NiCuZnAl [P4mm] / r2SCAN / DOS within ~0.2 eV of E_F 0.329 states/eV per atom / average Fermi velocity 8.287 10⁵ m/s / orientationally averaged unscreened plasma frequency 7.633 eV / basal-plane Drude plasma energy ħω_p 7.617 eV / Drude plasma frequency for light polarized along c 7.663 eV / orientationally averaged ρλ figure of merit 7.882 10⁻¹⁶ Ω m²